Calculated properties

| Formula | System | Theory | Remark | Length of the shortest magnesium–oxygen bond [angstrom] | Longest Mg-O bond distance [angstrom] |
|---|---|---|---|---|---|
| bare MgO(100) | surface Mg atom (bonded to 5 O; 2.2 Å below the adsorbate-free surface's top heavy atom) beside reacted SiMe3Cl (split into C3H9Si (on O) and Cl (on Mg)), coverage 0.71 per nm² | r2SCAN+rVV10 | other products may be lower | 2.01 | 2.07 |